PuSi2 in P6/mmm; r2SCAN; Pu 6d electron count per atom (filled states): 2.6; occupied Pu 6d band center relative to the Fermi level: -3.54 eV; Pu 5f electron count per atom (filled states): 5.5; occupied Pu 5f band center relative to the Fermi level: -0.93 eV; Si 3p electron count per atom (filled states): 2.6; occupied Si 3p band center relative to the Fermi level: -4.03 eV
C4H10Al3FNO13P3 in P-1; r2SCAN+rVV10; F 2p electron count per atom (filled states): 5.7; occupied F 2p band center relative to the valence band maximum: -3.86 eV
AsS2 in P-1; r2SCAN+rVV10; As 4s electron count per atom (filled states): 1.8; occupied As 4s band center relative to the valence band maximum: -10.07 eV; As 4p electron count per atom (filled states): 2.7; S 3p electron count per atom (filled states): 4.3; occupied S 3p band center relative to the valence band maximum: -3.00 eV
La3Sn5 in Cmcm; r2SCAN; Sn 5p electron count per atom (filled states): 2.6; occupied Sn 5p band center relative to the Fermi level: -2.68 eV
ScNpO4 in Cmmm; r2SCAN+U; Sc 3d electron count per atom (filled states): 1.1; occupied Sc 3d band center relative to the valence band maximum: -3.68 eV; Np 6d electron count per atom (filled states): 1.5; occupied Np 6d band center relative to the valence band maximum: -4.15 eV; Np 5f electron count per atom (filled states): 3.6; occupied Np 5f band center relative to the valence band maximum: -1.72 eV
MgFeVMo3O14 in P2_1; r2SCAN+U; Fe 3d electron count per atom (filled states): 5.6; occupied Fe 3d band center relative to the valence band maximum: -5.57 eV; V 3d electron count per atom (filled states): 2.9; occupied V 3d band center relative to the valence band maximum: -2.65 eV; Mo 4d electron count per atom (filled states): 3.3; occupied Mo 4d band center relative to the valence band maximum: -4.13 eV
Cu2GeS3 in Imm2; r2SCAN; Cu 3d electron count per atom (filled states): 9.7; occupied Cu 3d band center relative to the Fermi level: -2.36 eV; Ge 4s electron count per atom (filled states): 1.3; occupied Ge 4s band center relative to the Fermi level: -10.88 eV; Ge 4p electron count per atom (filled states): 2.1; S 3p electron count per atom (filled states): 4.7
ScHf3Ga12 in P4mm; r2SCAN; Sc 3d electron count per atom (filled states): 2.1; occupied Sc 3d band center relative to the Fermi level: -2.13 eV; Hf 5d electron count per atom (filled states): 3.4; occupied Hf 5d band center relative to the Fermi level: -2.80 eV; Ga 4s electron count per atom (filled states): 1.0; occupied Ga 4s band center relative to the Fermi level: -6.58 eV
MnCoIrSn in F-43m; r2SCAN; Mn 3d electron count per atom (filled states): 5.6; occupied Mn 3d band center relative to the Fermi level: -2.60 eV; Co 3d electron count per atom (filled states): 7.9; occupied Co 3d band center relative to the Fermi level: -1.89 eV; Ir 5d electron count per atom (filled states): 8.3; occupied Ir 5d band center relative to the Fermi level: -3.05 eV
TlScCr2O8 in P-3m1; r2SCAN; Cr 3d electron count per atom (filled states): 3.9; occupied Cr 3d band center relative to the valence band maximum: -3.69 eV; O 2p electron count per atom (filled states): 4.7; occupied O 2p band center relative to the valence band maximum: -2.10 eV
Nd2MgRuO6 in P21/c; r2SCAN; Nd 5d electron count per atom (filled states): 1.2; occupied Nd 5d band center relative to the valence band maximum: -4.52 eV; Ru 4d electron count per atom (filled states): 5.9; occupied Ru 4d band center relative to the valence band maximum: -4.03 eV; O 2p electron count per atom (filled states): 5.0; occupied O 2p band center relative to the valence band maximum: -4.02 eV
MnRuRhZn in F-43m; r2SCAN; Mn 3d electron count per atom (filled states): 5.5; occupied Mn 3d band center relative to the Fermi level: -2.65 eV; Ru 4d electron count per atom (filled states): 7.6; occupied Ru 4d band center relative to the Fermi level: -2.18 eV; Rh 4d electron count per atom (filled states): 8.5; occupied Rh 4d band center relative to the Fermi level: -2.59 eV
RbNpI2Br6 in P-1; r2SCAN+rVV10; Rb 4p electron count per atom (filled states): 6.0; occupied Rb 4p band center relative to the valence band maximum: -10.00 eV; Np 6d electron count per atom (filled states): 2.4; Np 5f electron count per atom (filled states): 3.8; occupied Np 5f band center relative to the valence band maximum: -1.27 eV; I 5p electron count per atom (filled states): 5.0
BaPtBr4 in I-4m2; r2SCAN+rVV10; Ba 5p electron count per atom (filled states): 6.0; occupied Ba 5p band center relative to the valence band maximum: -12.11 eV; Pt 5d electron count per atom (filled states): 8.8; occupied Pt 5d band center relative to the valence band maximum: -1.63 eV; Br 4p electron count per atom (filled states): 5.5; occupied Br 4p band center relative to the valence band maximum: -2.41 eV
C8H12FN7O3 in P-1; r2SCAN+rVV10; N 2p electron count per atom (filled states): 3.9; occupied N 2p band center relative to the valence band maximum: -5.39 eV; F 2p electron count per atom (filled states): 5.2; occupied F 2p band center relative to the valence band maximum: -6.58 eV
Bi2NiGaO6 in R3; r2SCAN+U; Bi 6s electron count per atom (filled states): 1.7; occupied Bi 6s band center relative to the valence band maximum: -8.48 eV; Bi 6p electron count per atom (filled states): 1.3; occupied Bi 6p band center relative to the valence band maximum: -3.97 eV; Ni 3d electron count per atom (filled states): 8.2; occupied Ni 3d band center relative to the valence band maximum: -2.96 eV
Tl5Ce2Br12 in C2/m; r2SCAN+U; Tl 6s electron count per atom (filled states): 1.9; occupied Tl 6s band center relative to the valence band maximum: -4.09 eV; Tl 6p electron count per atom (filled states): 0.8; Ce 5d electron count per atom (filled states): 1.6; Ce 4f electron count per atom (filled states): 1.2; occupied Ce 4f band center relative to the valence band maximum: -0.40 eV
Pt2Cu3Ga in C2/c; r2SCAN; Ga 4p electron count per atom (filled states): 2.4; occupied Ga 4p band center relative to the Fermi level: -4.51 eV
LaGaTe2 in R-3m; r2SCAN+rVV10; La 5d electron count per atom (filled states): 1.9; La 4f electron count per atom (filled states): 0.2; occupied La 4f band center relative to the valence band maximum: -1.92 eV; Ga 4s electron count per atom (filled states): 1.9; occupied Ga 4s band center relative to the valence band maximum: -4.27 eV; Ga 4p electron count per atom (filled states): 1.2
La2FeGa10 in I4/mmm; r2SCAN; Ga 4s electron count per atom (filled states): 1.0; occupied Ga 4s band center relative to the Fermi level: -6.96 eV; Ga 4p electron count per atom (filled states): 2.1; occupied Ga 4p band center relative to the Fermi level: -3.74 eV
Sr3CrN4 in Pnma; r2SCAN; Cr 3d electron count per atom (filled states): 4.2; occupied Cr 3d band center relative to the valence band maximum: -3.18 eV; N 2p electron count per atom (filled states): 4.4; occupied N 2p band center relative to the valence band maximum: -1.90 eV
V6Cr5Ni in Immm; r2SCAN; V 3d electron count per atom (filled states): 3.9; occupied V 3d band center relative to the Fermi level: -1.71 eV; Cr 3d electron count per atom (filled states): 5.2; occupied Cr 3d band center relative to the Fermi level: -1.70 eV; Ni 3d electron count per atom (filled states): 8.7; occupied Ni 3d band center relative to the Fermi level: -2.74 eV
TaIrPd in Cmcm; r2SCAN; Ta 5d electron count per atom (filled states): 3.8; occupied Ta 5d band center relative to the Fermi level: -3.35 eV; Ir 5d electron count per atom (filled states): 7.9; occupied Ir 5d band center relative to the Fermi level: -3.53 eV; Pd 4d electron count per atom (filled states): 9.2; occupied Pd 4d band center relative to the Fermi level: -3.40 eV
Ag8ZnGa6 in R-3; r2SCAN; Ga 4p electron count per atom (filled states): 2.3; occupied Ga 4p band center relative to the Fermi level: -3.52 eV